KTl₂AgH₄ [Imm2, orthorhombic] by DFT (PBEsol) -> computed E_g 0.26 eV
MgMnSn [P4/nmm], Ca substituting for Mg, 1 in 8 by SevenNet-0 (machine-learned potential) -> substitution energy E_sub -0.56 eV
Ta₃C₂(112̄0) slab [R3̄m, rhombohedral], 6.2 Å thick film by DFT (PBEsol) -> γ_surf 3.82 J/m^2
Hf₂InTe₄ [P2/m, monoclinic] by DFT (r2SCAN) -> a-axis length 6.943 Å, unit cell dimension b 4.019 Å, c-axis lattice parameter 8.567 Å
CoNi₄Ag₃ [Cmmm, orthorhombic] by PET-OMat-S (machine-learned potential) -> bulk modulus 143 GPa
MnFe2PdNi2, (110) film, about 7 Å thick (on the ordered crystal's own axes), with Co for the outermost Mn by DFT (r2SCAN) -> magnetization M 1.82 Bohr magnetons per atom
In₂Al₃Sb₅ [I4̄m2, tetragonal] by DFT (PBEsol) -> S-wave velocity of the polycrystalline material 2.277 km/s, θ_D from the mean sound velocity 239.9 K
CdHg₄S₅ [Cm, monoclinic] by DFT (PBEsol) -> mean atomic volume 25.2 Å³/atom